PBEsol on HSE06 geometries gives a Si_Zr-Si_Zr pair in m-ZrO2 (charge -1, spin 1/2, about C1 symmetry, nucleus: Zr with 7 O at 2.07 to 2.26 Å, 3.37 Å from the atom with the most spin) (remark: hardly checked against measurements for such a metal; this charge is never the stable one; much of the isotropic part may be the PAW potential's error; the isotropic part is numerically unsure by about 3 MHz; the orbital term is left out, and may be large; the isotropic part lacks core polarization) an isotropic ⁹¹Zr hyperfine coupling a of 15.4 MHz.